First-principles data

When the V_Ga× defect (10-fold site) in Ga₉Fe₂La (space group #191) (supercell size: 24 atoms) is calculated with HSE06 hybrid DFT, the density of states within about 0.4 eV of the Fermi energy is 0.375 states/eV per atom. We ran r2SCAN meta-GGA on the Co_Ir× defect in Co₃IrSi₂ (space group #26) (supercell size: 24 atoms) and found that its density of states within about 0.4 eV of the Fermi energy is 0.603 states/eV per atom, its spin polarisation in the vicinity of the Fermi level is -41.86 %, its net spin magnetic moment per cell is 11.54 μ_B and its largest atomic spin magnetic moment is 1.426 μ_B. When Ag₄Ca₃Sr (space group #123) is calculated with r2SCAN meta-GGA, the density of states within about 0.4 eV of the Fermi energy is 0.654 states/eV per atom. We ran DFT (PBEsol) on PdRb₂H₂ (space group #139) and found that its volume per atom is 22.8 Å3/atom. When AgAu₅Sc₆ (space group #65) is calculated with HSEsol, the calculated band gap is 0.00 eV. When YNi2SiP (space group I4mm) is calculated with DFT (PBEsol) (remark: without LO-TO splitting), the highest phonon wavenumber at q = 0 (without LO–TO splitting) is 420 1/cm. When the Mn_Sc defect in rock salt scandium monosulfide (space group #225) (substitution level 1/16) is calculated with DFT (PBEsol), the energy of substitution is 3.00 eV. When CuIrRu (space group #129) is calculated with DFT (PBEsol), the density of states within about 0.2 eV of the Fermi energy is 0.724 states/eV per atom, the Hill-averaged shear modulus GH is 148.7 GPa, the E_VRH is 377.3 GPa, the elastic modulus C11 is 533.4 GPa, the elastic modulus C12 is 146.7 GPa and the elastic modulus C13 is 198.3 GPa. When ZnMgSe₂(100) (space group #31) (8.2 Å thick film) is calculated with r²SCAN+D3(BJ) (remark: doubtful: it includes the strain energy of another functional's geometry), the surface energy is 0.59 J m⁻². When AlCsSe₂(001) (space group #15) (11.1 Å thick film) is calculated with HSE06 hybrid DFT, the VBM depth below vacuum is 5.73 eV. We ran r²SCAN+rVV10 on the Sb_Nb defect in MoNbSeTe₃ (space group #156) (substitution level 1/4) (remark: doubtful) and found that its density of states within about 0.4 eV of the Fermi energy is 0.318 states/eV per atom, its net spin magnetic moment per cell is 0.000 μ_B and its largest atomic spin magnetic moment is 0.000 μ_B. When the Al_Sn defect (site 1 of 3) in Sn₄ZnCu₃Sr₂ (space group #21) (substitution level 1/12) is calculated with DFT (PBEsol), the energy of substitution is 0.17 eV. We ran HSE06 hybrid DFT on NiPd₂(001) (space group #139) (10.9 Å thick film) and found that its calculated band gap is 0.00 eV. When Ge substituting for Ga in La2Ag3GaAl4 (space group P-4m2) (1 in 4) is calculated with DFT (PBEsol), the energy of substitution is -0.04 eV. We ran DFT (PBEsol) on the (010) surface of La2PtSn2 (space group C2/m) (7.0 Å film) and found that its surface energy is 1.20 J m⁻². We ran optB88-vdW on SnLa₂MgO₆(112̄0) (space group #148) (11.4 Å thick film) and found that its conduction band minimum below the vacuum level is 3.21 eV. We ran r²SCAN+D4 on the Bi_Se defect (site 7 of 7) in Zn₄Mg₃Se₇ (space group #160) (substitution level 1/21) (remark: doubtful) and found that its calculated largest energy gap near the Fermi level is 0.534 eV. We ran DFT (PBEsol) on cobalt(0001) (space group #166) (22.6 Å thick film) and found that its density of states within about 0.2 eV of the Fermi energy is 0.998 states/eV per atom, its spin polarisation in the vicinity of the Fermi level is -70.12 % and its largest atomic spin magnetic moment is 1.899 μ_B. When V substituting for Ti in LaTiAlGe2 (space group I-4m2) (1 in 5) is calculated with HSE06 hybrid DFT, the density of states within about 0.4 eV of the Fermi energy is 0.430 states/eV per atom, the spin polarisation in the vicinity of the Fermi level is -2.54 %, the net spin magnetic moment per cell is 1.949 μ_B and the largest atomic spin magnetic moment is 2.543 μ_B. We ran DFT (PBEsol) on AlFe₂Hf (space group #71) and found that its longitudinal wave velocity of the polycrystalline aggregate is 5.703 km s⁻¹, its polycrystalline shear wave velocity is 3.210 km s⁻¹ and its elastic-constant Debye temperature TD is 450.2 K. We ran MACE-MPA-0 (machine-learned potential) on Al₄Fe₃VMn₄Ti₄ (space group #215) and found that its volume per atom is 13.0 Å3/atom. When CoPtO₂ (space group #166) is calculated with AM05+U, the density of states within about 0.4 eV of the Fermi energy is 0.205 states/eV per atom. We ran HSE06 hybrid DFT on Mg3Y3Rh2Zn (space group P31m) and found that its density of states within about 0.4 eV of the Fermi energy is 0.555 states/eV per atom. We ran r2SCAN meta-GGA on the Cᵢ× defect in Cr₃Mo₅N₈ (space group #25) (supercell size: 32 atoms) and found that its density of states within about 0.4 eV of the Fermi energy is 0.485 states/eV per atom. We ran DFT-LDA on the V_Sb× defect (site 1 of 3) in Al₂In₂PSb₃ (space group #6) (supercell size: 32 atoms) (remark: doubtful) and found that its net spin magnetic moment per cell is 0.010 μ_B and its largest atomic spin magnetic moment is 0.001 μ_B. When Ni₃Ir₂CoGeSi₅ (space group #25) is calculated with MACE-MPA-0 (machine-learned potential), the elastic-constant Debye temperature TD is 377.2 K. We ran r2SCAN meta-GGA on the v_Ta× defect in AlRuVTa (space group #216) (32-atom cell, chemical potentials of the pure elements) and found that its E_f is 3.68 eV. We ran DFT (PBEsol) on the Ag_Ni defect in Sn₄AuNi₂ (space group #166) (substitution level 1/8) and found that its energy of substitution is 1.04 eV. We ran r2SCAN meta-GGA on the Ta_Mo defect in Mo₃Te₄ (space group #148) (substitution level 1/12) and found that its energy of substitution is 0.06 eV. When the (100) surface of KIO2F2 (space group Pca21) (4.1 Å film) is calculated with HSE06 hybrid DFT, the VBM depth below vacuum is 7.95 eV. We ran OFR2 on L12 Pd₃Ti (remark: doubtful: the average over energy may be far from the value at the Fermi level itself, and can even change the other way) and found that its density of states within about 0.4 eV of the Fermi energy is 0.764 states/eV per atom. We ran SevenNet-0 (machine-learned potential) on the O_N defect (next to 2 Hf, 1 Nb and 3 Zr) in NbZr₂HfN₄ (space group #10) (substitution level 1/16) and found that its energy of substitution is -1.26 eV.